DFT results

| crystal | symmetry | system | experimental value | theory | remark | result |
|---|---|---|---|---|---|---|
| Cr2CSn | P63/mmc, no. 194 | using the V2CSn cell parameters | - | GGA-PBEsol | - | average nearest-neighbor distance 2.224 Å; mean bond length between the Cr site and its 3 nearest neighbours 2.002 Å |
| potassium sulfide (K2S) | Pnma, no. 62 | - | K2S (phase not stated): density = 1.805 g/cm³ (287 K, cubic) | r²SCAN | - | crystallographic density Dx 1.996 g/cc; average nearest-neighbor distance 3.144 Å; a-axis length 7.941 Å; b-axis lattice constant 4.866 Å; c-axis length 9.498 Å; mean bond length between the S site and its 7 nearest neighbours 3.194 Å |
| LaPt3P | P4mm, no. 99 | - | - | HSE06 | - | lowest optical phonon frequency at Γ (imaginary shown as negative) 77.90 cm^-1 |
| Mn2FeIn | F-43m | - | - | HSE06 | not the ground state | magnetization M 2.88 Bohr magnetons per atom |
| Ti4ZnInO2 | P-6m2, no. 187 | biaxial ε∥ = +2.4%, (10-10) plane | - | PET-OMAD-S (machine-learned potential) | - | lowest optical phonon frequency at Γ (imaginary shown as negative) 64.56 cm^-1 |
| cadmium telluride (CdTe) | - | uniaxial strain ∥ [111]: +1% | - | rMS-RPBEl | - | E(ε) − E(0) 0.464 meV per atom; longitudinal stress in uniaxial tension (+) or compression (−) 0.523 GPa |
| InGa3AlP5 | Imm2, no. 44 | - | - | r²SCAN | without LO-TO splitting | maximum zone-center phonon frequency (no LO-TO splitting) 453 cm^-1 |
| MgCd2ZnSSe3 | Pm, no. 6 | - | - | r²SCAN | - | electron band mass 0.15 m_0 |
| Ba2CrSbSO5 | I4mm, no. 107 | - | - | SevenNet-0 (machine-learned potential) | - | lowest optical phonon frequency at Γ (imaginary shown as negative) 43.15 cm^-1 |
| dicobalt silicide (Co2Si) | Fm-3m, no. 225 | biaxial ε∥ = -1%, (001) plane | - | LDA | - | magnetization M 0.11 Bohr magnetons per atom |
| Al2In2PAsSb2 | Cm, no. 8 | - | - | HISS | - | calculated lowest direct band-gap energy E_dir 0.803 eV |
| TaPt | Cmcm, no. 63 | biaxial ε∥ = +1.5%, (010) plane | - | r²SCAN | without LO-TO splitting | maximum zone-center phonon frequency (no LO-TO splitting) 176 cm^-1 |